- RbTaSBr4 [C2], point defect O_i (q = 0), supercell size: 28 atoms: rVV10 calculated gap between filled and empty levels 1.303 eV
- PtNi2 [Cmcm]: r2SCAN volume 12.3 Å³ per atom
- Ca3Mg2Al [P2/m], point defect V_Mg (q = 0) (next to 8 Ca and 6 Mg), 48-atom host supercell, chemical potentials taken from the elemental phases: HSE06 (remark: doubtful: it includes the strain energy of another functional's geometry) defect formation energy 0.77 eV
- LiCuAl2Se4 [I-42m], Ge substituting for Al, 1 in 8: PBEsol substitution energy 2.03 eV